Calculated properties

r2SCAN+rVV10 predicts that a surface Mg atom (bonded to 5 O; 2.2 Å below the adsorbate-free surface's top heavy atom) beside intact adsorbed TaCl5 on bare (100) face of MgO (coverage 0.71 × 10¹⁴ cm⁻²) (remark: a bond of the surface opens) has a length of the shortest magnesium–oxygen bond of 2.02 Å and a longest Mg–O bond length of 2.06 Å.